crystal; theory; remark; result
gas-phase reaction AsH2(tBu) + HF → AsH2F + isobutane; r²SCAN-D4//PBE0-D3(BJ); "not checked against measurements; the barrier from the reactants' complex may be much higher"; single-step enthalpy of the transition state relative to separated reactants at 298 K 202.8 kJ/mol
the gas-phase reaction NbI5 + NH3 → NbI4(NH2) + HI; r²SCAN-D4//ωB97M-V; "not checked against measurements; the saddle lies below the separated products; the barrier from the reactants' complex may be much higher"; single-step enthalpy of the transition state relative to separated reactants at 298 K 26.7 kJ/mol
the gas-phase reaction InMe3 + HF → InMe2F + CH4; CCSD(T)//PBE0-D3(BJ); "not checked against measurements; the barrier from the reactants' complex may be much higher"; single-step enthalpy of the transition state relative to separated reactants at 298 K 10.3 kJ/mol
gas-phase reaction SnMe(NMe2)3 + NH3 → SnMe(NH2)(NMe2)2 + HNMe2; PBE0-D3(BJ); "not checked against measurements; the barrier from the reactants' complex may be much higher"; "single-step enthalpy of the transition state relative to separated reactants at 298 K 35.7 kJ/mol; ΔS‡ (298 K, 1 bar), one step, relative to separated reactants -163 J/(mol K)"
gas-phase reaction HCOOH → CO2 + H2; PBE0-D3(BJ); the same calculation in ωB97M-V missed its lab check on main-group barriers; "activation enthalpy of an individual reaction step at 298 K 274.1 kJ/mol; ΔS‡(298 K, 1 bar), single step -1 J/(mol K)"
gas-phase reaction Zr(OiPr)4 + H2S → Zr(OiPr)3(SH) + iPrOH; ωB97M(2)//PBE0-D3(BJ); "not checked against measurements; the saddle lies below the separated products; the barrier from the reactants' complex may be much higher"; single-step enthalpy of the transition state relative to separated reactants at 298 K 9.1 kJ/mol
gas-phase reaction W((CH3)3CN)2(N(CH3)2)2 → W((CH3)3CN)2(CH3NCH2) + HN(CH3)2; RPBE//PBE0-D3(BJ); "the same calculation in ωB97M-V missed its lab check on main-group barriers; the saddle lies below the separated products"; activation enthalpy of an individual reaction step at 298 K 174.4 kJ/mol
gas-phase reaction NbCl5 + H2 → NbHCl4 + HCl; CCSD(T)//PBE0-D3(BJ); not checked against measurements; single-step enthalpy of the transition state relative to separated reactants at 298 K 109.9 kJ/mol
gas-phase oxygen atom transfer reaction MoO₂F₂ + CO → MoOF₂ + CO₂; r²SCAN-D4//ωB97X-D3(BJ); the same calculation in ωB97M-V missed its lab check on activation energies; enthalpy barrier at 298 K with respect to the free reactants on the triplet potential energy surface 278.5 kJ/mol
gas-phase reaction SiI3OCH(CH2N(CH3)2)(CH3) → CH3N(CH3)CH2CHCH2 + SiI3OH; ωB97M(2)//PBE0-D3(BJ); the same calculation in ωB97M-V missed its lab check on main-group barriers; activation enthalpy of an individual reaction step at 298 K 220.3 kJ/mol
the gas-phase reaction SbH2Cl → SbH + HCl; r²SCAN-D4//ωB97M-V; "not checked against measurements; the program warned about an electronic state; the products need a change of spin"; single-step barrier height in enthalpy at 298 K 198.2 kJ/mol
the gas-phase silylation WCl5 + SiH4 → W(SiH3)Cl4 + HCl; PBE0-D3(BJ)//ωB97X-D3(BJ); "not checked against measurements; strong spin-orbit coupling is left out"; Δ‡H at 298 K (doublet PES, referenced to separated reactants) 89.6 kJ/mol